Q: What does r²SCAN+rVV10 give for Hf3S3Se2Te (P3m1, #156)?
A: The V/N is 24.6 Å³ per atom.

Q: What does DFT (PBEsol) give for Mg2Sc6C (Fm-3m, #225)?
A: The E_f is -0.20 eV/atom.

Q: What does DFT (r2SCAN) give for LaYCu2S4 (P-3m1, #164) (remark: doubtful: two programs disagree under PBEsol)?
A: The birefringence (ne − no) is 0.193.

Q: What does DFT (PBEsol) give for LaIr3Pt2 (P6/mmm, #191)?
A: The V/N is 17.7 Å³ per atom.

Task: estimate the hybrid DFT (HSE06) result for TaZrMn4 (F-43m, #216) (remark: doubtful).
Answer: V/N 17.1 Å³ per atom

Q: What does MACE-MPA-0 (machine-learned potential) give for TaTiN (P31m, #157)?
A: The lowest optical phonon frequency at Γ (imaginary shown as negative) is 104.2 1/cm.

Task: estimate the PET-MAD-S 1.6 (machine-learned potential) result for TiGa (Pnma, #62).
Answer: energy relative to the P4/mmm phase 79.69 meV/atom

Task: estimate the MACE-MPA-0 (machine-learned potential) result for Nb2Ni3 (Immm, #71).
Answer: compression modulus 192 GPa